Simulation summary

Within B2GP-PLYP-D3(BJ)//ωB97X-D3(BJ), gaseous TeO(OH) (name: hydroxooxotellurium) (remark: not checked against measurements) is found to have a vertical ionisation energy (VIE) of 8.61 eV, an adiabatic IE of 8.60 eV, an electron affinity (vertical) of 1.33 eV, an electron affinity E(optimized neutral) − E(optimized anion) of 1.64 eV and an anion VDE of 1.86 eV. Within RPBE ΔSCF on r2SCAN+rVV10 geometries, a surface Al atom (bonded to 6 Ni and 4 Al, and to B of the adsorbate; 0.1 Å above the adsorbate-free surface's top heavy atom) beside intact adsorbed BH3 on bare NiAl(110) (coverage 1.08 per nm²) (remark: its lab check passed, but had no case like this; its calibration, in a metal, may not carry over) is found to have an Al 2p3/2 core-electron binding energy (CEBE) from EF on a scale anchored to one measured line of 72.67 eV.